W2Sm2C3 (space group C2/m)
functional: r²SCAN
G: 106 GPa
modulus of elasticity: 264 GPa

Rb3SmF6 (space group P21/c)
functional: r²SCAN
G: 11 GPa
modulus of elasticity: 29 GPa

PdZrAs (space group Pmmn)
functional: r²SCAN
G: 61 GPa
modulus of elasticity: 162 GPa

Al7MnGd8O24 (space group P-1)
functional: r²SCAN
G: 95 GPa
modulus of elasticity: 246 GPa

MgV3O6 (space group C2/m)
functional: r²SCAN
G: 91 GPa
modulus of elasticity: 236 GPa

Pd48GeP15 (space group Cm)
functional: r²SCAN
G: 32 GPa
modulus of elasticity: 90 GPa

NiErSi2 (space group Cmcm)
functional: r²SCAN
G: 73 GPa
modulus of elasticity: 185 GPa

Mo2La2O9 (space group P1)
functional: r²SCAN
G: 36 GPa
modulus of elasticity: 94 GPa